DFT results

Crystal & System & Method & Remark & Log10 of the uptake rate on W(110) over that on HfO2 (150 °C) & Log10 of the uptake rate on W(110) over that on HfO2 (250 °C) & Log10 of the uptake rate on W(110) over that on HfO2 (350 °C) \\
\hline
bare W(110) versus amorphous HfO2 with 6.7 OH per nm² & initial uptake of tetrakis(dimethylamido)hafnium after the inhibitor benzaldehyde (100 Pa; a layer with a one-molecule gap in each cell wherever it stays), precursor at 10 Pa & transition-state theory on optB88-vdW//r2SCAN+rVV10 (no better than guessing on published processes) & r2SCAN+rVV10 missed its lab check on sticking probabilities; first steps on ideal surfaces, not a film's selectivity; one patch of a glass that a learned potential made; this approach missed its lab check on selectivity; uptake on W(110) may be too high & 0.0 & 0.0 & -0.8 \\